compound & symmetry & case & method & remark & result \\
\hline
Ag$_{2}$Cu$_{3}$Zn & P4/mmm & - & HISS+SOC & - & volume 14 Å³ per atom \\
Cd4Mg3Se2Te5 & R3m & on the lattice of Hg4Mg3Se2Te5 & GGA-PBEsol & - & softest optical mode frequency at q = 0 (negative if unstable) 16.84 cm^-1 \\
Zn6S2SeTe3 & P3m1 & - & Stillinger-Weber (force field) & without LO-TO splitting & ω$_{max}$(Γ) 416 cm^-1 \\
Ti3ZnIn2 & P4/mmm & - & r²SCAN+SOC & - & volume 18 Å³ per atom \\
SnAgGe & F-43m & - & LDA & - & electronic DOS in a window of about ±0.2 eV centered on the Fermi energy 0.547 states/eV per atom \\
TaTi5C3 & R3 & - & PET-MAD-S 1.6 (machine-learned potential) & - & softest optical mode frequency at q = 0 (negative if unstable) 173.3 cm^-1 \\
magnesium boronitride & P4/mmm & starting from the P4/mmm structure & HSE & doubtful: it includes the strain energy of another functional's geometry & formation energy from the elements -0.9 eV per atom \\
Y$_{2}$Rh$_{2}$PbSi & Imma & - & LDA & - & volume 20 Å³ per atom \\
Ga$_{2}$Al$_{4}$P$_{3}$As$_{3}$ & P3m1 & - & r²SCAN+D4 & - & harmonic average of the effective mass of holes over crystal directions 0.345 m_0 \\
Rb$_{2}$TiCl$_{4}$Br$_{2}$ & I4/mmm & - & GGA-PBEsol & - & volume 29 Å³ per atom \\
TaWMo$_{2}$N$_{4}$ & Pmm2 & - & AM05 & - & computed band-gap energy 0.0 eV \\
CaHgAsCl & R$\bar{3}$m & - & PET-OMAD-S+D3(BJ) (machine-learned potential) & - & softest optical mode frequency at q = 0 (negative if unstable) 33.12 cm^-1 \\